First-principles data

compound	system	method	remark	Zn 2p BE shift vs. mean Zn BE of the defect-free film [eV]
a-InGaZnO$_4$ (cooling rate 3 K/ps)	Zn atom (neighbours O at 2.03, 2.06, 2.09, 2.10 and 2.18 Å; nearest metal Zn at 2.82 Å), non-defective cell, melt-quench realization 8	HSE06 ΔSCF on r2SCAN geometries	not checked against measurements; a learned potential made the glass	-0.27